Rb<sub>3</sub>Y<sub>18</sub>Sn<sub>4</sub>Se<sub>17</sub> (C2/m) by r2SCAN => shear modulus 35 GPa, Young's modulus 88 GPa
CsBa<sub>6</sub>Ru<sub>3</sub>Os<sub>2</sub>O<sub>18</sub> (P-3m1) by PBEsol => shear modulus 38 GPa, Young's modulus 97 GPa